First-principles data

B3LYP-D4/C-PCM predicts that the first transition state in the aqueous cleavage of the Zr-O bond of Zr(OH)3-OZr(OH)3 (a cluster model of ZrO2) by F⁻ (4 further explicit waters, etchant at 1 mol/L, a path on which the metal first binds the new group; at this point: Zr-F forms) has a distance between the central Zr and the leaving O of 2.155 angstrom, an imaginary frequency (absolute value) of 75 cm^-1, an incipient Zr–F bond length of 2.825 angstrom and a bond angle between the attacking and departing groups of 76 deg. B3LYP-D4/C-PCM gives the second TS in the aqueous Zr-O bond-breaking reaction between H3PO4 and the Zr(OH)2F-OZr(OH)3 cluster model of ZrO2 (3 further explicit waters, etchant at 1 mol/L, a path on which the metal first binds the new group; at this point: H transfer) a distance between the central Zr and the leaving O of 2.106 angstrom and an imaginary frequency (absolute value) of 901 cm^-1. B3LYP-D4/C-PCM predicts that the second intermediate in the cleavage of the Zr–O bond of the ZrO2 cluster model Zr(OH)3-OZr(OH)3 by HF2⁻ in aqueous solution (6 further explicit waters, etchant at 1 mol/L, a path on which the metal first binds the new group; at this point: with the bond whole and a new group other than water on the metal) has a distance between the central Zr and the leaving O of 2.194 angstrom. B3LYP-D4/C-PCM gives the hydrolysis TS of the Zr-O bond in the ZrO2 cluster model Zr(OH)3-OZr(OH)3, solvated in water (3 further explicit waters, in pure water, hydrolysis; at this point: Zr-O breaks) a distance between the central Zr and the leaving O of 2.759 angstrom and an imaginary frequency (absolute value) of 56 cm^-1. B3LYP-D4/C-PCM gives the first intermediate in the aqueous cleavage of the Zr-O bond of Zr(OH)3-OZr(OH)3 (a cluster model of ZrO2) by two HF (3 further explicit waters, etchant at 1 mol/L, its parts already together, a path on which the metal first binds the new group; at this point: with the bond whole and a new group other than water on the metal) a distance between the central Zr and the leaving O of 1.979 angstrom and a bond angle between the newly attached and departing groups of 97 deg. B3LYP-D4/C-PCM gives the intermediate in the aqueous cleavage of the Zr-O bond of ZrF3-OZr(OH)3 (a cluster model of ZrO2) by HF with H3O⁺ (3 further explicit waters, etchant at 1 mol/L, its parts already together, a path on which the metal first binds the new group; at this point: with the bond whole and a new group other than water on the metal) a distance between the central Zr and the leaving O of 2.187 angstrom.